DFT results

formula, space group, case, functional, remark, result
Co2SbAs, P-6m2, (10-11) surface, r2SCAN, "on the second side of (10−11), next to Co, at a higher saddle than the lowest, with the bond at 1.31 Å", H2 dissociation TS energy (r2SCAN) -0.01 eV
In3Ba12O4, "Im-3, cubic", (110) facet, r2SCAN, "on the first side of (110), next to Ba", H2 dissociation TS energy (r2SCAN) -0.06 eV
SnPdLi2, "F-43m, cubic", (111) facet, r2SCAN, "on the second side of (111), next to Pd", H2 dissociation TS energy (r2SCAN) -0.03 eV; r2SCAN dissociative adsorption energy of H2 (adjacent fragments) -0.40 eV
Hg2Zr3CN, "R3m, rhombohedral", (0001) facet, r2SCAN, "on the first side of (0001), next to Zr", H2 dissociation TS energy (r2SCAN) 0.51 eV; r2SCAN dissociative adsorption energy of H2 (adjacent fragments) -0.43 eV